Compound, Case, Theory, Remark, Result
amorphous InGaZnO4 with 6.9 OH per nm², "band of the O-H stretch of OH bonded to Ga and In (2 modes per cell), 1.2 nm² cell", r²SCAN+rVV10, "not checked against measurements; one small patch, and a learned potential made the glass", "infrared intensity (per cell, field normal to the surface) 41 km/mol"
β-Si3N4(0001) with NH2 and NH coverages of 6.0 and 6.0 nm⁻², "band of the rock of NH2 bonded to Si (the 3rd highest in wavenumber of 3 such; one mode per cell) at the reacting site after the step N-H* + Hf(NMe2)4 → N-Hf(NMe2)3* + HNMe2, 1.5 nm² cell", PBEsol, "not checked against measurements; the product may have lower forms; less sure, as it couples to atoms that were held", "infrared intensity (per cell, field normal to the surface) 0.1 km/mol"
otherwise H-passivated (11-20) surface of 4H-SiC, "band of the Si-H stretch of SiH bonded to three C (the higher in wavenumber of 2 such; 2 modes per cell) at the reacting site before the step SiH4(g) → SiH3* + H* (at two bonded surface atoms (bare Si and bare C)), 1.1 nm² cell", PBEsol, "not checked against measurements; rough, from few k-points", "infrared intensity (per cell, summed over both in-plane directions) 140 km/mol"
"hydroxylated m-HfO2(-111) surface (OH coverage: 2.3 nm⁻² terminal, 2.3 nm⁻² bridging)", "band of the symmetric C-O stretch of O bonded to C and Hf (mixed with the C-C stretch of C bonded to C and two O; skeletal bend at C bonded to C and two O; one mode per cell) at the reacting site after the step OH* + CF3COOH → O2CCF3* + H2O, 1.3 nm² cell", rev-vdW-DF2, not checked against measurements; the product may have lower forms, "infrared intensity (per cell, field normal to the surface) 39 km/mol"
(101) surface of α-cristobalite SiO2 with 4.9 Q³ silanols/nm², "band of the rock of CH3 bonded to C (mixed with the antisymmetric N-C stretch of CH3 bonded to N; the highest in wavenumber of 4 such; one mode per cell) at the reacting site after the step O-H* + Mo(NtBu)2(NMe2)2 → O-Mo(NtBu)2(NMe2)* + HNMe2, 1.6 nm² cell", rev-vdW-DF2, not checked against measurements; the product may have lower forms, "infrared intensity (per cell, field normal to the surface) 0.3 km/mol"
hydroxylated (0001) surface of α-Al2O3 at a bridging OH coverage of 15.3 nm⁻², "band of the Al-O stretch of OH bonded to two Al (2 modes per cell) at the reacting site before the step O-H* + O-MoF5* → (O)2MoF4* + HF (earlier: MoF6 binds at O-H and loses F as HF), 1.4 nm² cell", rev-vdW-DF2, "not checked against measurements; less sure, as it couples to atoms that were held", "infrared intensity (per cell, field normal to the surface) 4.1 km/mol"
clean Si(111)-2×2 with adatoms, "band of the antisymmetric deformation of BH3 bonded to Si (2 modes per cell) at the reacting site after the step B2H6(g) → BH3* + BH3(g) (at an adatom and the nearest rest atom (bare Si and bare Si)), 1.5 nm² cell", PBEsol, "not checked against measurements; the product may have lower forms; rough, from few k-points", "infrared intensity (per cell, summed over both in-plane directions) 73 km/mol"
hydroxylated bixbyite In2O3(111) surface with 3.4 bridging OH/nm², "band of the rock of CH3 bonded to Si (mixed with the antisymmetric Si-C stretch of CH3 bonded to Si; the 2nd highest in wavenumber of 3 such; 2 modes per cell) at the reacting site after the step O-H* + SiMe3(NMe2) → O-SiMe3* + HNMe2, 1.8 nm² cell", rev-vdW-DF2, not checked against measurements; the product may have lower forms, "infrared intensity (per cell, field normal to the surface) 2.4 km/mol"